According to PET-OMat-S (machine-learned potential), Ca₃Ga₂O₆ (I4/mmm) (+1% uniaxial strain along [100]) has a total energy per atom referenced to zero strain of 0.127 meV/atom and a longitudinal stress in uniaxial tension (+) or compression (−) of 0.349 GPa.

At the GGA-PBEsol level, PdPtCu₂O₄ (P2/m) (-1% uniaxial strain along [001]) (remark: doubtful) shows a total energy per atom referenced to zero strain of 1.099 meV/atom.

At the GGA-PBEsol level, kesterite Ag₂ZnSiS₄ (-4.5% biaxial strain in the (001) plane, other dimensions held) shows a total energy per atom referenced to zero strain of 47.86 meV/atom and an average of the two in-plane principal stresses (tension taken as positive) of -9.262 GPa.

At the SevenNet-l3i5 (machine-learned potential) level, AgPtCuAl5 (P4mm) (+1.5% uniaxial strain along [001], other dimensions held) shows a total energy per atom referenced to zero strain of 1.221 meV/atom and a longitudinal stress in uniaxial tension (+) or compression (−) of 1.665 GPa.

According to EAM (force field), L11 PtCu (-1.5% uniaxial strain along [11-20], other dimensions held) has a total energy per atom referenced to zero strain of 2.655 meV/atom and a longitudinal stress in uniaxial tension (+) or compression (−) of -4.495 GPa.

According to GGA-PBEsol, ordered In₂.₅Ga₀.₅AlNP₃ (Cm) (+2% uniaxial strain along [001], other dimensions held) has a total energy per atom referenced to zero strain of 3.446 meV/atom and a longitudinal stress in uniaxial tension (+) or compression (−) of 2.719 GPa.

At the PET-OMat-S (machine-learned potential) level, D1a WNi₄ (+1.2% uniaxial strain along [110]) shows a total energy per atom referenced to zero strain of 0.938 meV/atom and a longitudinal stress in uniaxial tension (+) or compression (−) of 2.199 GPa.

At the HSE level, Chevrel-phase Mo₃Te₄ (+0.8% biaxial strain in the (11-20) plane) shows a total energy per atom referenced to zero strain of -0.128 meV/atom and an average of the two in-plane principal stresses (tension taken as positive) of 0.118 GPa.

According to PET-OMAD-S (machine-learned potential), Nb2Mo5 (C2/m) (+3% biaxial strain in the (001) plane, other dimensions held) has a total energy per atom referenced to zero strain of 43.59 meV/atom and an average of the two in-plane principal stresses (tension taken as positive) of 13.82 GPa.

At the r²SCAN level, α-GeTe (+3% shear strain between [1-100] and [11-20]) shows a total energy per atom referenced to zero strain of 2.893 meV/atom and a shear stress τ of 1.104 GPa.

According to r²SCAN, Y2Mo2O7 (Fd-3m) (+2% biaxial strain in the (001) plane) (remark: doubtful) has a total energy per atom referenced to zero strain of 10.24 meV/atom.

According to r²SCAN, Cr₂Ir (Cmcm) (-3% biaxial strain in the (001) plane) has a total energy per atom referenced to zero strain of 21.54 meV/atom and an average of the two in-plane principal stresses (tension taken as positive) of -8.312 GPa.

At the MACE-MPA-0 (machine-learned potential) level, BaRu₂Ga₅ (Immm) (+0.5% biaxial strain in the (001) plane) shows a total energy per atom referenced to zero strain of 0.347 meV/atom and an average of the two in-plane principal stresses (tension taken as positive) of 0.534 GPa.

At the MEAM (force field) level, Mn₂Fe₃Co₂ (Cm) (+1.8% shear strain between [010] and [001]) (remark: doubtful: this method may have relaxed the cell to another structure than the given one) shows a total energy per atom referenced to zero strain of 0.548 meV/atom and a shear stress τ of 0.831 GPa.

At the PET-OMAD-S (machine-learned potential) level, ordered In₀.₅Ga₀.₅Bi (I4̄2d) (+2.4% biaxial strain in the (001) plane) shows a total energy per atom referenced to zero strain of 5.244 meV/atom and an average of the two in-plane principal stresses (tension taken as positive) of 0.947 GPa.

According to SevenNet-0 (machine-learned potential), Au₂InBi₂ (P2₁/m) (-1.6% biaxial strain in the (100) plane) (remark: doubtful: it relaxed to a cell whose proportions differ from the given one's by over 8%) has a total energy per atom referenced to zero strain of 1.556 meV/atom and an average of the two in-plane principal stresses (tension taken as positive) of -0.573 GPa.

According to MACE-MPA-0+D3(BJ) (machine-learned potential), VTe (Cmcm) (+2% biaxial strain in the (001) plane, other dimensions held) has a total energy per atom referenced to zero strain of 8.245 meV/atom and an average of the two in-plane principal stresses (tension taken as positive) of 3.096 GPa.

At the GFN1-xTB (tight binding) level, ordered PtSe₀.₁₂₅S₀.₈₇₅ (P1) (+0.8% uniaxial strain along [010]) shows a total energy per atom referenced to zero strain of 0.113 meV/atom and a longitudinal stress in uniaxial tension (+) or compression (−) of 0.284 GPa.

At the r²SCAN level, SiN2 (Pa-3) (-1.2% biaxial strain in the (001) plane) shows a total energy per atom referenced to zero strain of 6.151 meV/atom and an average of the two in-plane principal stresses (tension taken as positive) of -11.11 GPa.

At the GFN1-xTB (tight binding) level, SnGe₄Si₇ (Cm) (-2% biaxial strain in the (010) plane) shows a total energy per atom referenced to zero strain of 8.752 meV/atom and an average of the two in-plane principal stresses (tension taken as positive) of -2.904 GPa.

At the PET-OMat-S (machine-learned potential) level, LiNbO3-type ZnSnO₃ (+2.4% uniaxial strain along [1-100]) shows a total energy per atom referenced to zero strain of 4.204 meV/atom and a longitudinal stress in uniaxial tension (+) or compression (−) of 4.782 GPa.

At the GFN1-xTB (tight binding) level, ordered Ga₀.₅Al₀.₅P (P3m1) (+2% biaxial strain in the (0001) plane) shows a total energy per atom referenced to zero strain of 8.202 meV/atom and an average of the two in-plane principal stresses (tension taken as positive) of 2.881 GPa.

At the r2SCAN+D3(BJ) level, GeS₂ (P4₂/nmc) (+3% uniaxial strain along [001], other dimensions held) shows a total energy per atom referenced to zero strain of 1.508 meV/atom and a longitudinal stress in uniaxial tension (+) or compression (−) of 0.676 GPa.

At the PET-OMat-S (machine-learned potential) level, WMoRuCo₅ (C2) (-0.8% uniaxial strain along [010]) shows a total energy per atom referenced to zero strain of 0.960 meV/atom and a longitudinal stress in uniaxial tension (+) or compression (−) of -3.081 GPa.

At the PET-OMAD-S (machine-learned potential) level, ordered Mg₀.₂Cd₀.₄Hg₀.₄Se (I4̄m2) (+1.6% biaxial strain in the (001) plane, other dimensions held) shows a total energy per atom referenced to zero strain of 4.474 meV/atom and an average of the two in-plane principal stresses (tension taken as positive) of 1.553 GPa.

At the r²SCAN level, PtNi₇ (P6̄m2) (+2.4% biaxial strain in the (0001) plane) (remark: doubtful) shows a total energy per atom referenced to zero strain of 12.61 meV/atom.

According to SevenNet-0 (machine-learned potential), AgCuS (Cmcm) (-3% biaxial strain in the (001) plane, other dimensions held) has a total energy per atom referenced to zero strain of 17.96 meV/atom and an average of the two in-plane principal stresses (tension taken as positive) of -5.442 GPa.

At the r²SCAN level, IrMn₇ (Fm3̄m) (+1% uniaxial strain along [001]) (remark: doubtful) shows a total energy per atom referenced to zero strain of 0.023 meV/atom and a longitudinal stress in uniaxial tension (+) or compression (−) of -0.005 GPa.

According to DFT-LDA, CaCoNiGe₂ (I4̄m2) (-1% biaxial strain in the (001) plane) (remark: doubtful) has a total energy per atom referenced to zero strain of 1.060 meV/atom and an average of the two in-plane principal stresses (tension taken as positive) of -1.389 GPa.

At the GFN1-xTB (tight binding) level, Nb (+1.6% biaxial strain in the (110) plane, other dimensions held) shows a total energy per atom referenced to zero strain of 7.842 meV/atom and an average of the two in-plane principal stresses (tension taken as positive) of 3.064 GPa.

At the GGA-PBEsol level, Nb₂MoO₈ (Cmm2) (-3.6% uniaxial strain along [010], other dimensions held) shows a total energy per atom referenced to zero strain of 20.53 meV/atom and a longitudinal stress in uniaxial tension (+) or compression (−) of -12.86 GPa.

According to PET-OMat-S (machine-learned potential), HfFe₅ (F4̄3m) (-1% biaxial strain in the (001) plane) has a total energy per atom referenced to zero strain of 1.993 meV/atom and an average of the two in-plane principal stresses (tension taken as positive) of -2.498 GPa.